First-principles data

Q: What does DFT (r2SCAN) give for Th3Y5B20 (P1)?
A: The bulk modulus B0 is 139 GPa.

Task: estimate the DFT (r2SCAN) result for Al5RuMo3B3 (Cmcm).
Answer: bulk modulus B0 212 GPa

Q: What does DFT (r2SCAN) give for SnRb4O4 (P-1)?
A: The bulk modulus B0 is 34 GPa.

Task: estimate the r2SCAN+U result for MnCuO3 (P-1).
Answer: bulk modulus B0 181 GPa